gas-phase dissociative ionization e⁻ + GaCl(OiPr) → Ga(OiPr)⁺ + Cl + 2 e⁻
functional: B2GP-PLYP-D3(BJ)//ωB97X-D3(BJ)
remark: not checked against measurements
thermodynamic threshold (T = 0 K): 11.00 eV

dissociative electron capture by gaseous SbO₂(OH) to give SbO(OH)⁻ and atomic oxygen
functional: ωB97M-V//ωB97X-D3(BJ)
remark: not checked against measurements
thermodynamic threshold (T = 0 K): 0.72 eV